Computed values

We ran r2SCAN on r2SCAN+rVV10 geometries on paired Sc_Al and O_N substituents at the 180° DW on (21-30) in wz-AlN (IDB* domain wall, kink-to-kink distance 2½ cells, step carried by the kinks already present, charge +1, two-site defect at (0.333, 0.667, 0) and (0.333, 0.667, 0.5) of the nonpolar parent unit cell, planar defect density of 1 per 82 Å² of wall) (remark: not checked against measurements; uncorrected for its images' field, which can attract the wall) and found that its barrier to the wall stepping through the defect in the more favorable direction is 0.629 eV, its migration barrier for the domain-wall step through the defect, harder direction is 0.771 eV, its highest overall energy barrier for domain-wall motion past the defect in the easier direction is 1.233 eV and its overall DW propagation barrier across the defect site (harder direction) is 1.541 eV.
When Y in place of Hf at the head-to-tail 90° domain wall on (011) in polar orthorhombic (Pca21) Hf0.5Zr0.5O2 (a twin that exchanges b and c, by the operation (a,c,b), cations ordered in planes that alternate along a, charge -1, defect at (0, 0, 0) of the non-polar parent's cell, one defect per 75 Å² of wall, wall moving with oxygen staying in its cation tetrahedron) is calculated with PBEsol on r2SCAN+rVV10 geometries (remark: not checked against measurements; the periodic cell distorts the wall's potential step; uncorrected for its images' field, which can attract the wall), the barrier to the wall stepping through the defect in the more favorable direction is 0.004 eV, the migration barrier for the domain-wall step through the defect, harder direction is 0.189 eV, the highest overall energy barrier for domain-wall motion past the defect in the easier direction is 0.249 eV and the overall DW propagation barrier across the defect site (harder direction) is 0.307 eV.
We ran PBEsol on r2SCAN+rVV10 geometries on Zr in place of Hf at the 180° domain wall on (010) in polar orthorhombic (Pca21) HfO2 (with the tetragonal pattern reversed and the polar layers in register, which is locally Pbca, at -2% biaxial strain across the polar axis, charge 0, defect at (0, 0, 0) of the non-polar parent's cell, one defect per 52 Å² of wall, wall moving with oxygen crossing the cation plane) (remark: not checked against measurements) and found that its barrier to the wall stepping through the defect in the more favorable direction is 0.723 eV, its migration barrier for the domain-wall step through the defect, harder direction is 0.731 eV, its highest overall energy barrier for domain-wall motion past the defect in the easier direction is 0.733 eV, its overall DW propagation barrier across the defect site (harder direction) is 0.733 eV and its domain-wall propagation barrier in the absence of the defect, at equal wall area is 0.724 eV.
When ytterbium on the lithium sublattice at the 180-degree (11-20) domain wall in R3c-phase LiNbO3 (Y-wall, charge state +2, defect site (0.25, 0.25, 0.25) in rhombohedral coordinates of the non-polar reference structure, 82 Å² wall area per defect) is calculated with PBEsol on r2SCAN+rVV10 geometries (remark: not checked against measurements; uncorrected for its images' field, which can attract the wall), the barrier to the wall stepping through the defect in the more favorable direction is 0.177 eV, the migration barrier for the domain-wall step through the defect, harder direction is 0.182 eV, the highest overall energy barrier for domain-wall motion past the defect in the easier direction is 0.261 eV and the overall DW propagation barrier across the defect site (harder direction) is 0.272 eV.
When Al_Zr–V_O complex at the 180° (010) domain wall in orthorhombic Pca2_1 ZrO2 (Pbca-like wall with tetragonal mode reversed and polar layers in registry, q = +1, defect pair at (0, 0, 0) and (0.25, -0.25, 0.25) in the nonpolar parent cell, 3-fold coordinated O site, one pair per 54 Å² of wall, wall motion with O passing through the cation plane) is calculated with PBEsol on r2SCAN+rVV10 geometries (remark: not checked against measurements; a lower path may be missing; uncorrected for its images' field, which can attract the wall), the barrier to the wall stepping through the defect in the more favorable direction is 0.761 eV, the migration barrier for the domain-wall step through the defect, harder direction is 0.872 eV, the highest overall energy barrier for domain-wall motion past the defect in the easier direction is 0.888 eV and the overall DW propagation barrier across the defect site (harder direction) is 0.888 eV.
We ran LDA on r2SCAN+rVV10 geometries on Y in place of Al at the 180° domain wall on (10-10) in wurtzite AlN (the zigzag inversion boundary IDB*, charge 0, one defect per 93 Å² of wall, wall moving held flat) (remark: not checked against measurements) and found that its barrier to the wall stepping through the defect in the more favorable direction is 3.073 eV, its migration barrier for the domain-wall step through the defect, harder direction is 3.225 eV, its highest overall energy barrier for domain-wall motion past the defect in the easier direction is 3.145 eV, its overall DW propagation barrier across the defect site (harder direction) is 3.225 eV and its domain-wall propagation barrier in the absence of the defect, at equal wall area is 2.976 eV.
When a vacancy on the O sublattice at the 180° ferroelectric domain wall on (010) in polar orthorhombic (Pca2₁) HfO2 (tetragonal order parameter of opposite sign on the two sides, polar layers in registry, local Pbca stacking, charge q = 0, defect at (0.25, 0.75, 0.25) referred to the nonpolar parent cell, O site (CN 3), 53 Å² of wall per defect, wall moves by O shifting across the cation plane) is calculated with r2SCAN+rVV10 (remark: not checked against measurements), the barrier to the wall stepping through the defect in the more favorable direction is 0.728 eV, the migration barrier for the domain-wall step through the defect, harder direction is 0.788 eV, the highest overall energy barrier for domain-wall motion past the defect in the easier direction is 0.876 eV, the overall DW propagation barrier across the defect site (harder direction) is 0.890 eV and the domain-wall propagation barrier in the absence of the defect, at equal wall area is 0.826 eV.
We ran HSE06 on r2SCAN+rVV10 geometries on substitutional niobium at the Hf site in the 180° polarization domain wall lying on (100) in Pca2_1 HfO2 (tetragonal order parameter of equal sign on both sides, polar layers in registry, charge q = +1, defect at (0, 0, 0) referred to the nonpolar parent cell, 51 Å² of wall per defect, wall moves by O shifting within its tetrahedral cation cage) (remark: not checked against measurements; the fixed cell favours places midway through a step; depends on the cell's width; uncorrected for its images' field, which can attract the wall) and found that its barrier to the wall stepping through the defect in the more favorable direction is 0.585 eV, its migration barrier for the domain-wall step through the defect, harder direction is 0.586 eV, its highest overall energy barrier for domain-wall motion past the defect in the easier direction is 0.585 eV and its overall DW propagation barrier across the defect site (harder direction) is 0.586 eV.
We ran PBEsol on r2SCAN+rVV10 geometries on a vacancy on the O sublattice at the 180° ferroelectric domain wall on (110) in polar orthorhombic (Pca2₁) Hf0.5Zr0.5O2 (with the tetragonal pattern reversed and the polar layers in register, cations ordered in planes that alternate along c, charge 0, defect at (0.25, 0.75, 0.25) of the non-polar parent's cell, 3-fold O site, one defect per 74 Å² of wall, wall moving with oxygen crossing the cation plane) (remark: not checked against measurements; depends on the cell's width) and found that its barrier to the wall stepping through the defect in the more favorable direction is 0.226 eV, its migration barrier for the domain-wall step through the defect, harder direction is 0.454 eV, its highest overall energy barrier for domain-wall motion past the defect in the easier direction is 0.543 eV, its overall DW propagation barrier across the defect site (harder direction) is 0.544 eV and its domain-wall propagation barrier in the absence of the defect, at equal wall area is 0.256 eV.
We ran r2SCAN+rVV10 on Si dopant on the Al sublattice at the (21-30)-plane 180° domain wall in wurtzite AlN (IDB* with kinks every 2½ cells, wall stepping by motion of these kinks, -2% biaxial strain perpendicular to the polar axis, charge state +1, one defect per 81 Å² of wall area) (remark: not checked against measurements; uncorrected for its images' field, which can attract the wall) and found that its barrier to the wall stepping through the defect in the more favorable direction is 1.830 eV, its migration barrier for the domain-wall step through the defect, harder direction is 1.830 eV, its highest overall energy barrier for domain-wall motion past the defect in the easier direction is 1.830 eV and its overall DW propagation barrier across the defect site (harder direction) is 1.864 eV.
We ran PBEsol on r2SCAN+rVV10 geometries on Ta in place of Hf at the 180° domain wall on (010) in polar orthorhombic (Pca21) Hf0.5Zr0.5O2 (with the tetragonal pattern kept and the polar layers in register, cations ordered in planes that alternate along c, charge +1, defect at (0, 0, 0) of the non-polar parent's cell, one defect per 53 Å² of wall, wall moving with oxygen staying in its cation tetrahedron) (remark: not checked against measurements; uncorrected for its images' field, which can attract the wall) and found that its barrier to the wall stepping through the defect in the more favorable direction is 0.277 eV, its migration barrier for the domain-wall step through the defect, harder direction is 0.325 eV, its highest overall energy barrier for domain-wall motion past the defect in the easier direction is 0.312 eV and its overall DW propagation barrier across the defect site (harder direction) is 0.325 eV.
We ran HSE06 on r2SCAN+rVV10 geometries on La dopant on the Ga sublattice at the (21-30)-plane 180° domain wall in wurtzite GaN (IDB* model, kink interval 2½ cells, step mechanism: kink motion, charge: 0, wall area per defect: 87 Å²) (remark: not checked against measurements) and found that its barrier to the wall stepping through the defect in the more favorable direction is 0.827 eV, its migration barrier for the domain-wall step through the defect, harder direction is 0.855 eV, its highest overall energy barrier for domain-wall motion past the defect in the easier direction is 1.325 eV, its overall DW propagation barrier across the defect site (harder direction) is 1.412 eV and its domain-wall propagation barrier in the absence of the defect, at equal wall area is 1.137 eV.
When C in place of N at the 180° domain wall on (10-10) in wurtzite AlN (the zigzag inversion boundary IDB*, at +2% biaxial strain across the polar axis, charge -1, one defect per 93 Å² of wall, wall moving held flat) is calculated with r2SCAN on r2SCAN+rVV10 geometries (remark: not checked against measurements; uncorrected for its images' field, which can attract the wall), the barrier to the wall stepping through the defect in the more favorable direction is 2.399 eV, the migration barrier for the domain-wall step through the defect, harder direction is 2.444 eV, the highest overall energy barrier for domain-wall motion past the defect in the easier direction is 2.593 eV and the overall DW propagation barrier across the defect site (harder direction) is 2.616 eV.
When Sc dopant on the Al sublattice at the (21-30)-plane 180° domain wall in wurtzite AlN (IDB* with kinks every 2½ cells, wall stepping by motion of these kinks, +2% biaxial strain perpendicular to the polar axis, charge state 0, one defect per 82 Å² of wall area) is calculated with PBEsol on r2SCAN+rVV10 geometries (remark: not checked against measurements), the barrier to the wall stepping through the defect in the more favorable direction is 0.591 eV, the migration barrier for the domain-wall step through the defect, harder direction is 0.598 eV, the highest overall energy barrier for domain-wall motion past the defect in the easier direction is 0.882 eV, the overall DW propagation barrier across the defect site (harder direction) is 0.928 eV and the domain-wall propagation barrier in the absence of the defect, at equal wall area is 0.752 eV.
When La in place of Hf paired with a vacancy of O at the 180° domain wall on (010) in polar orthorhombic (Pca21) HfO2 (with the tetragonal pattern reversed and the polar layers in register, which is locally Pbca, charge +1, defect at (0, 0, 0) and (0.25, -0.25, -0.25) of the non-polar parent's cell, 3-fold O site, one defect per 53 Å² of wall, wall moving with oxygen crossing the cation plane) is calculated with r2SCAN+rVV10 (remark: not checked against measurements; the defect partly reverses its neighbours; the defect changes its form as the wall passes; a layer can be half reversed, so the wall's places are only nominal; the defect's form is only metastable; a lower path may be missing; a lower form on the path isn't counted; a well on the path isn't counted; uncorrected for its images' field, which can attract the wall), the barrier to the wall stepping through the defect in the more favorable direction is 1.029 eV and the migration barrier for the domain-wall step through the defect, harder direction is 1.270 eV.
When Lu dopant on the Ga sublattice at the (10-10)-plane 180° domain wall in wurtzite GaN (IDB* boundary (zigzag), defect carrying charge 0, sheet density of one defect per 99 Å², wall translated with a flat profile) is calculated with PBEsol on r2SCAN+rVV10 geometries (remark: not checked against measurements), the barrier to the wall stepping through the defect in the more favorable direction is 3.197 eV, the migration barrier for the domain-wall step through the defect, harder direction is 3.333 eV, the highest overall energy barrier for domain-wall motion past the defect in the easier direction is 3.396 eV, the overall DW propagation barrier across the defect site (harder direction) is 3.413 eV and the domain-wall propagation barrier in the absence of the defect, at equal wall area is 3.305 eV.
We ran HSE06 on r2SCAN+rVV10 geometries on Ca dopant on the Ga sublattice at the (10-10)-plane 180° domain wall in wurtzite GaN (IDB* boundary (zigzag), defect carrying charge -1, sheet density of one defect per 99 Å², wall translated with a flat profile) (remark: not checked against measurements; uncorrected for its images' field, which can attract the wall) and found that its barrier to the wall stepping through the defect in the more favorable direction is 3.419 eV, its migration barrier for the domain-wall step through the defect, harder direction is 3.792 eV, its highest overall energy barrier for domain-wall motion past the defect in the easier direction is 3.710 eV and its overall DW propagation barrier across the defect site (harder direction) is 3.792 eV.
When Sn dopant on the Al sublattice at the (10-10)-plane 180° domain wall in wurtzite AlN (IDB* boundary (zigzag), defect carrying charge +1, sheet density of one defect per 93 Å², wall translated with a flat profile) is calculated with HSE06 on r2SCAN+rVV10 geometries (remark: not checked against measurements; uncorrected for its images' field, which can attract the wall), the barrier to the wall stepping through the defect in the more favorable direction is 2.954 eV, the migration barrier for the domain-wall step through the defect, harder direction is 3.042 eV, the highest overall energy barrier for domain-wall motion past the defect in the easier direction is 3.173 eV and the overall DW propagation barrier across the defect site (harder direction) is 3.187 eV.
We ran r2SCAN on r2SCAN+rVV10 geometries on Al_Hf–V_O complex at the 180° (110) domain wall in orthorhombic Pca2_1 HfO2 (with the tetragonal pattern reversed and the polar layers in register, charge +1, defect at (0, 0, 0) and (0.25, -0.25, 0.25) of the non-polar parent's cell, 3-fold O site, one defect per 73 Å² of wall, wall moving with oxygen crossing the cation plane) (remark: not checked against measurements; depends on the cell's width; an upper bound; uncorrected for its images' field, which can attract the wall) and found that its barrier to the wall stepping through the defect in the more favorable direction is 0.166 eV, its migration barrier for the domain-wall step through the defect, harder direction is 0.928 eV, its highest overall energy barrier for domain-wall motion past the defect in the easier direction is 1.100 eV and its overall DW propagation barrier across the defect site (harder direction) is 1.102 eV.
We ran HSE06 on r2SCAN+rVV10 geometries on Ti in place of Hf at the 180° domain wall on (100) in polar orthorhombic (Pca21) HfO2 (with the tetragonal pattern reversed and the polar layers in register, charge 0, defect at (0, 0, 0) of the non-polar parent's cell, one defect per 51 Å² of wall, wall moving with oxygen crossing the cation plane) (remark: not checked against measurements) and found that its barrier to the wall stepping through the defect in the more favorable direction is 0.015 eV, its migration barrier for the domain-wall step through the defect, harder direction is 0.152 eV, its highest overall energy barrier for domain-wall motion past the defect in the easier direction is 0.254 eV, its overall DW propagation barrier across the defect site (harder direction) is 0.291 eV and its domain-wall propagation barrier in the absence of the defect, at equal wall area is 0.097 eV.
When substitutional gadolinium at the Hf site in the 180° polarization domain wall lying on (010) in Pca2_1 HfO2 (with the tetragonal pattern reversed and the polar layers in register, which is locally Pbca, charge -1, defect at (0, 0, 0) of the non-polar parent's cell, one defect per 53 Å² of wall, wall moving with oxygen staying in its cation tetrahedron) is calculated with LDA on r2SCAN+rVV10 geometries (remark: not checked against measurements; uncorrected for its images' field, which can attract the wall), the barrier to the wall stepping through the defect in the more favorable direction is 1.783 eV, the migration barrier for the domain-wall step through the defect, harder direction is 1.841 eV, the highest overall energy barrier for domain-wall motion past the defect in the easier direction is 2.168 eV and the overall DW propagation barrier across the defect site (harder direction) is 2.210 eV.
When Ce in place of Zr at the 180° domain wall on (010) in polar orthorhombic (Pca21) ZrO2 (with the tetragonal pattern kept and the polar layers in register, charge 0, defect at (0, 0, 0) of the non-polar parent's cell, one defect per 54 Å² of wall, wall moving with oxygen staying in its cation tetrahedron) is calculated with HSE06 on r2SCAN+rVV10 geometries (remark: not checked against measurements), the barrier to the wall stepping through the defect in the more favorable direction is 0.025 eV, the migration barrier for the domain-wall step through the defect, harder direction is 0.116 eV, the highest overall energy barrier for domain-wall motion past the defect in the easier direction is 0.282 eV, the overall DW propagation barrier across the defect site (harder direction) is 0.286 eV and the domain-wall propagation barrier in the absence of the defect, at equal wall area is 0.041 eV.
When substitutional tantalum at the Hf site in the 180° polarization domain wall lying on (100) in Pca2_1 HfO2 (tetragonal order parameter of equal sign on both sides, polar layers in registry, charge q = +1, defect at (0, 0, 0) referred to the nonpolar parent cell, 51 Å² of wall per defect, wall moves by O shifting within its tetrahedral cation cage) is calculated with r2SCAN on r2SCAN+rVV10 geometries (remark: not checked against measurements; the fixed cell favours places midway through a step; depends on the cell's width; uncorrected for its images' field, which can attract the wall), the barrier to the wall stepping through the defect in the more favorable direction is 0.580 eV, the migration barrier for the domain-wall step through the defect, harder direction is 0.581 eV, the highest overall energy barrier for domain-wall motion past the defect in the easier direction is 0.580 eV and the overall DW propagation barrier across the defect site (harder direction) is 0.581 eV.
We ran r2SCAN+rVV10 on molybdenum on the niobium sublattice at the 180-degree (11-20) domain wall in R3c-phase LiNbO3 (Y-wall, charge state +1, defect site (0.5, 0.5, 0.5) in rhombohedral coordinates of the non-polar reference structure, 82 Å² wall area per defect) (remark: not checked against measurements; uncorrected for its images' field, which can attract the wall) and found that its barrier to the wall stepping through the defect in the more favorable direction is 0.204 eV, its migration barrier for the domain-wall step through the defect, harder direction is 0.204 eV, its highest overall energy barrier for domain-wall motion past the defect in the easier direction is 0.319 eV and its overall DW propagation barrier across the defect site (harder direction) is 0.320 eV.